Computed values

r2SCAN+rVV10 gives rock salt-type AlN:Sr,Zr (4.17% Sr, 4.17% Zr, relative to all cations) (stress-free, Al44Sr2Zr2N48 SQS supercell, one configuration) a volume per cation site of 17.64 Å³.